PBE gives Pt6ZnSn [P4/mmm] a calculated band-gap energy of 0.0 eV.
PBEsol predicts that CdMgSe2 [Cm] has a harmonic average of the effective mass of holes over crystal directions of 0.341 mₑ.
PBE+D3(BJ) predicts that AlBSb2 [P-6m2, #187] has a DOS within ~0.4 eV of EF of 0.432 states/eV per atom.
PET-OMat-S (machine-learned potential) gives Co2CTe [Pmn21, #31] an average volume per atom of 13 A^3/atom.
r2SCAN predicts that AuCuSn2 [P3m1, #156] ((0001) plane strained biaxially by -1.2%) has a unit cell dimension a of 4.205 angstrom, a c lattice constant of 16.00 angstrom, a calculated density of 10.12 g/cm3, an avg. NN distance rNN of 2.662 angstrom, a shortest Au nearest-neighbour distance of 2.650 angstrom and a longest Au bond length in the first coordination shell of 2.911 angstrom.
r2SCAN predicts that Mg2HgZnO4 [P4/mmm, #123] has a calculated density of 7.011 g/cm3, an avg. NN distance rNN of 2.233 angstrom, a unit cell dimension a of 4.480 angstrom, a c lattice constant of 4.466 angstrom and a mean Hg-site bond distance (CN = 6) of 2.238 angstrom.
PBE gives zinc-blende ZnTe (remark: doubtful) a static dielectric constant κ of 12. As measured, it has a static permittivity of 9.7.
PBE+U gives CsCrS2O8 [P321, #150] a largest local magnetic moment (spin contribution) of 2.870 μB.
RPBE predicts that anti-Ruddlesden-Popper Sr4Sb2O (remark: without LO-TO splitting) has a top zone-centre optical mode of 281 1/cm.
PBEsol predicts that Zn2HfSnO6 [R3] (+1% biaxial strain in the (0001) plane) has a unit cell dimension a of 5.331 angstrom, a c lattice constant of 14.07 angstrom, a calculated density of 7.539 g/cm3, an avg. NN distance rNN of 2.003 angstrom, a shortest Sn nearest-neighbour distance of 2.063 angstrom and a longest Sn bond length in the first coordination shell of 2.097 angstrom.
Tersoff (force field) predicts that SiGe [R-3m, #166] ((0001) plane strained biaxially by +1.5%) has an E_strain of 5.829 meV per atom and an average in-plane normal stress (+ tensile, − compressive) of 2.865 GPa.
PBE+D3(BJ) predicts that vanadium diselenide (VSe2) [P-3m1, #164] (remark: not the ground state; doubtful) has a D(EF) of 0.624 states/eV per atom and a mean Fermi velocity ⟨vF⟩ of 3.463 10⁵ m/s.